Relaxed structures from a DFT study of interstitial B at the 30° Shockley partial in C (Fd-3m)

They can include metastable forms and reference structures, such as a clean host or a free molecule. Learned potentials proposed many of the starting structures, and made any amorphous part.

The defect in the perfect supercell (BC576, charge -1), relaxed in r2SCAN:
577
Lattice="13.0796 -12.3316 0 13.0796 12.3316 0 0 0 10.0687" pbc="T T T"
C 14.532 -8.739 0
C 15.981 -8.231 0.005
C 15.977 -6.691 0.009
C 13.078 -6.168 0.002
C 17.422 -6.187 0.015
C 13.077 -4.627 0.003
C 17.409 -4.646 0.028
C 18.837 -4.153 0.045
C 10.172 -4.113 0
C 14.528 -4.114 0.007
C 10.173 -2.573 0.001
C 14.529 -2.572 0.005
C 7.267 -2.06 -0.001
C 11.625 -2.059 0.003
C 15.98 -2.059 0.01
C 7.267 -0.52 0.001
C 11.626 -0.518 0.003
C 15.984 -0.517 0.003
C 8.72 -0.006 0.003
C 13.079 -0.003 0.003
C 17.438 -0.004 0.001
C 4.359 1.533 0.001
C 8.72 1.532 0.006
C 13.079 1.538 0.002
C 5.811 2.043 0.005
C 10.175 2.045 0.007
C 14.532 2.053 0.001
C 5.808 3.579 0.009
C 10.175 3.581 0.01
C 14.532 3.595 -0.001
C 7.262 4.088 0.015
C 11.626 4.106 0.004
C 7.257 5.616 0.023
C 11.624 5.649 0.001
C 8.726 6.107 0.042
C 13.078 6.164 -0.001
C 18.803 -2.592 0.084
C 8.708 7.613 0.077
C 20.219 -2.119 0.193
C 22.503 -2.058 1.237
C 0.731 -0.515 1.249
C 22.524 -0.519 1.24
C 19.616 -0.009 1.25
C 23.981 -0.001 1.243
C 19.618 1.536 1.249
C 23.98 1.541 1.247
C 21.073 2.051 1.245
C 21.072 3.595 1.249
C 12.351 9.762 1.242
C 13.807 10.275 1.247
C 12.354 -10.277 1.251
C 12.353 -8.736 1.255
C 16.71 -8.744 1.264
C 9.446 -8.221 1.251
C 13.804 -8.225 1.258
C 9.445 -6.681 1.254
C 13.802 -6.684 1.262
C 18.157 -6.696 1.274
C 6.539 -6.167 1.253
C 10.898 -6.167 1.257
C 15.251 -6.174 1.267
C 19.599 -4.651 1.294
C 6.54 -4.626 1.255
C 10.898 -4.627 1.259
C 15.245 -4.632 1.272
C 21.064 -4.153 1.321
C 7.993 -4.113 1.256
C 12.35 -4.113 1.262
C 16.688 -4.122 1.28
C 3.636 -2.572 1.253
C 7.994 -2.573 1.258
C 12.35 -2.572 1.262
C 16.676 -2.575 1.288
C 5.089 -2.059 1.256
C 9.447 -2.059 1.26
C 13.801 -2.058 1.264
C 18.105 -2.067 1.303
C 5.088 -0.519 1.258
C 9.447 -0.52 1.262
C 13.804 -0.517 1.262
C 18.152 -0.52 1.265
C 2.183 -0.003 1.254
C 6.541 -0.007 1.26
C 10.9 -0.006 1.263
C 15.256 -0.002 1.261
C 2.181 1.537 1.256
C 6.54 1.532 1.263
C 10.901 1.533 1.264
C 15.258 1.54 1.259
C 3.633 2.048 1.26
C 7.994 2.043 1.267
C 12.353 2.051 1.262
C 16.712 2.054 1.256
C 7.993 3.579 1.272
C 12.352 3.593 1.261
C 16.712 3.596 1.255
C 5.082 4.097 1.268
C 9.451 4.087 1.277
C 13.805 4.108 1.259
C 18.165 4.11 1.252
C 9.449 5.616 1.283
C 13.805 5.65 1.257
C 18.166 5.651 1.253
C 6.53 6.142 1.281
C 10.897 6.157 1.262
C 15.259 6.164 1.255
C 10.892 7.707 1.253
C 15.261 7.705 1.254
C 12.35 8.219 1.251
C 16.714 8.219 1.254
C 21.041 -2.591 1.354
C 13.082 -10.791 2.509
C 14.534 -10.279 2.514
C 10.173 -8.735 2.509
C 14.532 -8.739 2.517
C 11.626 -8.222 2.513
C 15.984 -8.227 2.522
C 7.266 -6.68 2.51
C 11.624 -6.681 2.516
C 15.98 -6.687 2.525
C 8.719 -6.166 2.513
C 13.076 -6.169 2.519
C 17.432 -6.176 2.531
C 8.719 -4.626 2.515
C 13.073 -4.628 2.522
C 17.425 -4.634 2.536
C 5.814 -4.113 2.513
C 10.172 -4.113 2.517
C 14.521 -4.115 2.527
C 18.878 -4.124 2.543
C 5.816 -2.572 2.514
C 10.172 -2.573 2.519
C 14.519 -2.572 2.529
C 18.871 -2.578 2.546
C 23.249 -2.572 2.495
C 2.91 -2.058 2.51
C 7.268 -2.059 2.517
C 11.625 -2.059 2.521
C 15.962 -2.059 2.534
C 2.91 -0.517 2.512
C 7.268 -0.52 2.519
C 11.626 -0.519 2.521
C 15.977 -0.515 2.523
C 20.342 -0.515 2.513
C 24.708 -0.515 2.501
C 0.003 -0.001 2.506
C 4.362 -0.005 2.515
C 8.721 -0.007 2.521
C 13.078 -0.003 2.521
C 17.432 0.001 2.52
C 21.798 0 2.5
C 4.361 1.535 2.518
C 8.721 1.532 2.524
C 13.079 1.538 2.52
C 17.436 1.542 2.515
C 21.799 1.542 2.502
C 5.813 2.047 2.522
C 10.175 2.045 2.526
C 14.531 2.054 2.518
C 18.89 2.058 2.507
C 23.253 2.056 2.505
C 5.812 3.587 2.526
C 10.175 3.582 2.529
C 14.532 3.595 2.517
C 18.891 3.598 2.508
C 7.266 4.097 2.53
C 11.626 4.105 2.522
C 15.985 4.11 2.514
C 20.345 4.111 2.508
C 7.263 5.636 2.536
C 11.625 5.649 2.52
C 15.986 5.651 2.513
C 8.72 6.145 2.54
C 13.079 6.163 2.516
C 17.439 6.165 2.511
C 8.714 7.686 2.549
C 13.078 7.706 2.511
C 17.441 7.706 2.512
C 10.169 8.215 2.517
C 14.534 8.219 2.51
C 14.536 9.761 2.507
C 11.626 10.274 2.499
C 20.336 -2.064 2.562
C 12.356 -10.275 3.767
C 12.354 -8.735 3.771
C 16.713 -8.74 3.78
C 9.446 -8.218 3.767
C 13.806 -8.223 3.775
C 9.446 -6.679 3.771
C 13.804 -6.682 3.778
C 18.163 -6.687 3.788
C 6.539 -6.165 3.769
C 10.898 -6.166 3.774
C 15.255 -6.17 3.783
C 6.54 -4.626 3.772
C 10.898 -4.626 3.777
C 15.252 -4.628 3.785
C 19.613 -4.632 3.796
C 7.993 -4.112 3.773
C 12.349 -4.113 3.78
C 16.701 -4.116 3.789
C 21.072 -4.119 3.793
C 3.638 -2.572 3.769
C 7.994 -2.573 3.775
C 12.349 -2.572 3.782
C 16.7 -2.572 3.789
C 21.068 -2.567 3.775
C 5.09 -2.059 3.772
C 9.447 -2.059 3.777
C 13.799 -2.058 3.784
C 18.152 -2.058 3.791
C 22.53 -2.053 3.753
C 0.733 -0.514 3.764
C 5.09 -0.518 3.774
C 9.447 -0.52 3.779
C 13.803 -0.516 3.781
C 18.16 -0.512 3.776
C 22.53 -0.51 3.754
C 2.185 -0.002 3.769
C 6.542 -0.005 3.777
C 10.9 -0.006 3.78
C 15.255 0 3.78
C 19.615 0.013 3.76
C 23.984 0.003 3.758
C 2.183 1.539 3.772
C 6.541 1.535 3.78
C 10.901 1.533 3.782
C 15.257 1.541 3.777
C 23.982 1.544 3.762
C 19.615 1.552 3.762
C 7.994 2.047 3.783
C 3.635 2.051 3.776
C 12.353 2.051 3.78
C 16.709 2.057 3.773
C 21.072 2.062 3.76
C 7.994 3.587 3.787
C 12.353 3.594 3.779
C 16.711 3.598 3.772
C 21.072 3.601 3.765
C 5.086 4.104 3.784
C 9.448 4.101 3.788
C 13.806 4.109 3.776
C 18.163 4.115 3.767
C 9.445 5.643 3.794
C 13.806 5.65 3.774
C 18.165 5.654 3.769
C 6.537 6.157 3.793
C 10.899 6.162 3.781
C 15.259 6.164 3.772
C 10.899 7.706 3.776
C 15.262 7.705 3.769
C 12.355 8.219 3.769
C 16.715 8.219 3.77
C 12.361 9.762 3.758
C 13.813 10.275 3.762
C 13.086 -10.787 5.025
C 14.537 -10.276 5.029
C 10.175 -8.73 5.025
C 14.535 -8.736 5.033
C 11.628 -8.218 5.029
C 15.987 -8.224 5.037
C 7.266 -6.677 5.027
C 11.626 -6.679 5.032
C 15.985 -6.683 5.041
C 8.719 -6.164 5.029
C 13.079 -6.167 5.036
C 17.437 -6.17 5.045
C 8.719 -4.625 5.032
C 13.078 -4.626 5.039
C 17.433 -4.626 5.045
C 5.814 -4.113 5.03
C 10.172 -4.112 5.035
C 14.53 -4.113 5.043
C 18.882 -4.114 5.048
C 5.815 -2.572 5.031
C 10.172 -2.572 5.037
C 14.53 -2.571 5.043
C 18.891 -2.567 5.037
C 23.271 -2.562 5.002
C 2.915 -2.058 5.025
C 7.267 -2.059 5.034
C 11.624 -2.059 5.039
C 15.983 -2.057 5.045
C 20.349 -2.037 4.987
C 2.913 -0.516 5.027
C 7.268 -0.519 5.035
C 11.626 -0.518 5.039
C 15.983 -0.514 5.038
C 20.344 -0.491 5.003
C 24.718 -0.508 5.014
C 0.01 0.003 5.02
C 4.364 -0.004 5.032
C 8.721 -0.006 5.037
C 13.078 -0.003 5.039
C 17.435 0.003 5.033
C 21.805 0.015 5.008
C 4.363 1.537 5.035
C 8.721 1.534 5.04
C 13.079 1.539 5.038
C 17.436 1.547 5.03
C 21.802 1.553 5.015
C 5.815 2.05 5.038
C 10.175 2.047 5.039
C 14.532 2.054 5.036
C 18.887 2.074 5.019
C 23.257 2.063 5.02
C 5.814 3.591 5.042
C 10.174 3.586 5.042
C 14.532 3.596 5.035
C 18.889 3.607 5.022
C 7.267 4.104 5.045
C 11.626 4.107 5.039
C 15.985 4.11 5.032
C 20.345 4.118 5.024
C 11.624 5.652 5.04
C 15.986 5.651 5.031
C 13.08 6.164 5.033
C 17.439 6.165 5.029
C 8.712 7.714 5.05
C 13.086 7.706 5.027
C 17.441 7.705 5.029
C 10.174 8.224 5.035
C 14.539 8.219 5.026
C 14.547 9.762 5.02
C 11.645 10.28 5.01
C 7.266 5.647 5.051
C 8.719 6.164 5.054
C 21.077 -2.536 6.186
C 22.561 -2.037 6.235
C 12.361 -10.269 6.282
C 12.357 -8.73 6.287
C 16.714 -8.738 6.296
C 9.448 -8.213 6.284
C 13.809 -8.219 6.291
C 9.447 -6.676 6.288
C 13.807 -6.679 6.294
C 18.168 -6.683 6.303
C 6.539 -6.166 6.288
C 10.9 -6.164 6.291
C 15.259 -6.167 6.299
C 6.54 -4.626 6.29
C 10.899 -4.625 6.293
C 15.26 -4.625 6.301
C 19.619 -4.618 6.3
C 7.993 -4.113 6.291
C 12.352 -4.112 6.296
C 16.715 -4.112 6.306
C 21.049 -4.076 6.281
C 3.638 -2.572 6.287
C 7.994 -2.573 6.293
C 12.352 -2.572 6.297
C 16.718 -2.569 6.304
C 5.089 -2.059 6.29
C 9.446 -2.059 6.295
C 13.805 -2.058 6.299
C 18.177 -2.053 6.303
C 0.742 -0.51 6.279
C 5.089 -0.519 6.291
C 9.447 -0.519 6.296
C 13.806 -0.516 6.297
C 18.167 -0.504 6.288
C 22.545 -0.493 6.257
C 2.189 0 6.285
C 6.541 -0.006 6.294
C 10.9 -0.005 6.297
C 15.259 -0.002 6.296
C 23.997 0.015 6.269
C 19.611 0.054 6.252
C 2.186 1.541 6.288
C 6.54 1.534 6.296
C 10.9 1.535 6.298
C 15.259 1.54 6.294
C 19.613 1.572 6.266
C 23.99 1.553 6.277
C 7.994 2.048 6.298
C 3.636 2.052 6.292
C 12.353 2.052 6.296
C 16.712 2.056 6.291
C 21.075 2.075 6.272
C 7.993 3.587 6.301
C 12.352 3.594 6.296
C 16.712 3.597 6.29
C 21.074 3.607 6.28
C 5.087 4.105 6.3
C 9.449 4.101 6.298
C 13.805 4.109 6.293
C 18.165 4.113 6.287
C 9.441 5.64 6.311
C 13.805 5.651 6.292
C 18.165 5.652 6.288
C 6.542 6.163 6.308
C 10.896 6.168 6.3
C 15.259 6.164 6.29
C 10.907 7.717 6.298
C 15.262 7.705 6.288
C 12.365 8.221 6.281
C 16.715 8.219 6.288
C 12.391 9.768 6.264
C 13.829 10.277 6.272
C 20.38 -1.929 7.365
C 13.092 -10.78 7.542
C 14.54 -10.273 7.546
C 10.179 -8.724 7.542
C 11.631 -8.214 7.546
C 7.266 -6.679 7.547
C 11.628 -6.677 7.549
C 8.72 -6.166 7.548
C 8.72 -4.626 7.55
C 5.814 -4.113 7.548
C 5.815 -2.573 7.549
C 23.362 -2.536 7.48
C 2.912 -2.058 7.546
C 2.911 -0.517 7.546
C 24.74 -0.492 7.526
C 20.341 -0.435 7.472
C 0.019 0.012 7.536
C 4.362 -0.005 7.549
C 21.821 0.051 7.509
C 17.44 1.541 7.549
C 21.811 1.568 7.526
C 18.893 2.059 7.542
C 23.265 2.075 7.536
C 18.892 3.599 7.546
C 15.985 4.11 7.549
C 20.346 4.113 7.544
C 15.986 5.651 7.549
C 17.439 6.165 7.548
C 13.083 7.707 7.547
C 17.44 7.705 7.548
C 14.536 8.219 7.546
C 14.542 9.761 7.542
C 11.691 10.296 7.503
C 14.537 -8.733 7.55
C 15.987 -8.224 7.554
C 15.986 -6.682 7.557
C 13.08 -6.165 7.553
C 17.439 -6.173 7.562
C 13.079 -4.625 7.555
C 17.445 -4.624 7.566
C 10.172 -4.112 7.552
C 14.532 -4.113 7.558
C 18.912 -4.12 7.576
C 10.173 -2.572 7.553
C 14.534 -2.571 7.558
C 18.937 -2.56 7.565
C 7.267 -2.059 7.551
C 11.626 -2.059 7.555
C 15.989 -2.058 7.56
C 7.268 -0.519 7.553
C 11.626 -0.518 7.555
C 15.988 -0.516 7.555
C 8.72 -0.006 7.554
C 13.079 -0.003 7.555
C 17.441 -0.001 7.551
C 4.36 1.534 7.552
C 8.72 1.534 7.556
C 13.079 1.539 7.554
C 5.811 2.045 7.554
C 10.174 2.048 7.556
C 14.533 2.054 7.553
C 5.809 3.582 7.558
C 10.173 3.588 7.558
C 14.532 3.595 7.551
C 7.259 4.094 7.56
C 11.625 4.108 7.555
C 7.262 5.628 7.567
C 11.623 5.651 7.554
C 8.714 6.131 7.57
C 13.078 6.165 7.55
B 8.7 7.732 7.595
C 10.21 8.256 7.556
C 21.342 -2.208 8.355
C 22.686 -1.938 8.674
C 12.367 -10.259 8.801
C 12.361 -8.726 8.805
C 16.707 -8.749 8.814
C 9.448 -8.219 8.803
C 13.81 -8.218 8.809
C 9.446 -6.679 8.806
C 13.807 -6.679 8.812
C 18.147 -6.715 8.824
C 6.54 -6.167 8.806
C 10.9 -6.166 8.808
C 15.258 -6.169 8.816
C 6.54 -4.626 8.807
C 10.899 -4.626 8.81
C 15.257 -4.627 8.817
C 7.993 -4.113 8.808
C 12.352 -4.113 8.813
C 16.71 -4.117 8.823
C 3.636 -2.572 8.806
C 7.994 -2.573 8.81
C 12.352 -2.572 8.813
C 16.717 -2.574 8.819
C 5.088 -2.059 8.808
C 9.446 -2.059 8.811
C 13.805 -2.058 8.815
C 18.179 -2.058 8.832
C 0.735 -0.512 8.8
C 5.088 -0.519 8.809
C 9.447 -0.519 8.813
C 13.806 -0.517 8.813
C 18.17 -0.519 8.81
C 22.597 -0.439 8.767
C 2.184 -0.002 8.805
C 6.541 -0.006 8.811
C 10.9 -0.005 8.813
C 15.259 -0.003 8.812
C 19.624 -0.015 8.789
C 24.02 0.051 8.787
C 2.182 1.538 8.807
C 6.539 1.532 8.814
C 10.9 1.535 8.815
C 15.259 1.539 8.811
C 19.624 1.535 8.801
C 24.004 1.57 8.796
C 3.631 2.046 8.811
C 7.993 2.046 8.816
C 12.353 2.052 8.813
C 16.713 2.054 8.808
C 21.076 2.056 8.796
C 7.991 3.583 8.819
C 12.352 3.594 8.812
C 16.712 3.595 8.807
C 21.074 3.597 8.802
C 5.074 4.088 8.818
C 9.449 4.095 8.823
C 13.805 4.109 8.81
C 18.166 4.11 8.805
C 9.443 5.628 8.823
C 13.805 5.651 8.809
C 18.166 5.651 8.806
C 6.505 6.108 8.832
C 10.895 6.164 8.812
C 15.259 6.164 8.807
C 10.905 7.714 8.805
C 15.261 7.706 8.806
C 12.36 8.22 8.81
C 16.714 8.219 8.806
C 12.367 9.765 8.792
C 13.815 10.277 8.802
C 19.56 -4.717 8.865
C 20.986 -4.29 8.969
C 20.797 -2.931 9.281
C 23.229 -2.562 10.022
C 21.811 -0.018 10.044
C 11.623 10.278 10.048
C 13.085 -10.788 10.062
C 14.535 -10.279 10.066
C 10.173 -8.734 10.062
C 11.628 -8.22 10.064
C 7.266 -6.681 10.063
C 11.626 -6.68 10.067
C 8.719 -6.167 10.065
C 8.719 -4.626 10.067
C 5.814 -4.113 10.065
C 5.815 -2.573 10.066
C 2.91 -2.058 10.064
C 20.343 -0.557 10.059
C 2.91 -0.517 10.064
C 24.713 -0.505 10.052
C 0.006 0.001 10.059
C 4.361 -0.006 10.068
C 17.439 1.538 10.066
C 21.799 1.534 10.053
C 18.894 2.051 10.06
C 23.257 2.057 10.057
C 18.893 3.594 10.062
C 15.985 4.109 10.066
C 20.346 4.11 10.061
C 15.985 5.65 10.065
C 17.439 6.165 10.064
C 13.083 7.707 10.065
C 17.44 7.705 10.064
C 10.152 8.21 10.056
C 14.536 8.219 10.065
C 14.538 9.761 10.061
